| Compound | Space group | System | Theory | Result |
|---|---|---|---|---|
| GaAlN2 | P3m1 | - | DFT-PBE | lattice parameter a 3.173 angstrom; c-axis lattice parameter 10.28 angstrom; crystallographic density Dx 4.622 g cm⁻³; mean nearest-neighbour distance 1.925 angstrom |
| BiSbSeTe2 | Cm | - | r2SCAN+D3(BJ) | lattice parameter a 20.50 angstrom; b-axis lattice constant 4.254 angstrom; c-axis lattice parameter 7.363 angstrom; crystallographic density Dx 6.931 g cm⁻³; mean nearest-neighbour distance 2.971 angstrom; lattice parameter β (conventional cell) 97.17 deg |
| Li2MnTa3O8 | R3m | - | DFT-PBEsol | lattice parameter a 5.945 angstrom; c-axis lattice parameter 15.51 angstrom; crystallographic density Dx 7.761 g cm⁻³; mean nearest-neighbour distance 1.997 angstrom; shortest Ta–X distance (X in the first shell) 2.024 angstrom; longest Ta bond length in the first coordination shell 2.131 angstrom |
| K2EuSb5 | Cmc21 | - | PBE+U | lattice parameter a 8.754 angstrom; b-axis lattice constant 11.06 angstrom; c-axis lattice parameter 12.03 angstrom |
| Si2CGe | P3m1 | - | rev-vdW-DF2 | lattice parameter a 3.038 angstrom; c-axis lattice parameter 22.19 angstrom; crystallographic density Dx 3.955 g cm⁻³; mean nearest-neighbour distance 2.172 angstrom |
| Tl2LiInCl6 | P-3m1 | at 6 GPa | DFT-PBE | lattice parameter a 6.688 angstrom; c-axis lattice parameter 5.787 angstrom; crystallographic density Dx 5.505 g cm⁻³; mean nearest-neighbour distance 2.635 angstrom; shortest In–X distance (X in the first shell) 2.487 angstrom; longest In bond length in the first coordination shell 2.487 angstrom |
| MoSeTe | - | sheet | DFT-PBE | lattice parameter a 3.437 angstrom; mean nearest-neighbour distance 2.613 angstrom; thickness excluding van der Waals radii 3.480 angstrom |
| Eu5Mn2C6 | R-3m | - | PBE+U | lattice parameter a 5.787 angstrom; c-axis lattice parameter 26.37 angstrom |
| Tm3Mn3Sb4 | Fdd2 | - | DFT-PBE | lattice parameter a 13.65 angstrom; b-axis lattice constant 13.90 angstrom; c-axis lattice parameter 9.735 angstrom |
| TiNbGe4 | F222 | -4.5% biaxial strain in the (001) plane | DFT-PBE | lattice parameter a 4.826 angstrom; b-axis lattice constant 8.309 angstrom; c-axis lattice parameter 9.116 angstrom; crystallographic density Dx 7.838 g cm⁻³; mean nearest-neighbour distance 2.662 angstrom; shortest Nb–X distance (X in the first shell) 2.683 angstrom |
| Ga3AlO6 | R3 | +2% biaxial strain in the (0001) plane | DFT-PBE | lattice parameter a 5.100 angstrom; c-axis lattice parameter 13.33 angstrom; crystallographic density Dx 5.510 g cm⁻³; mean nearest-neighbour distance 1.950 angstrom; shortest Al–X distance (X in the first shell) 1.922 angstrom; longest Al bond length in the first coordination shell 2.004 angstrom |
| ScSb3Se4Te2 | R3m | +1% biaxial strain in the (0001) plane | PBE+D3(BJ) | lattice parameter a 4.087 angstrom; c-axis lattice parameter 57.07 angstrom; crystallographic density Dx 5.921 g cm⁻³; mean nearest-neighbour distance 2.862 angstrom; shortest Sb–X distance (X in the first shell) 2.795 angstrom; longest Sb bond length in the first coordination shell 3.057 angstrom |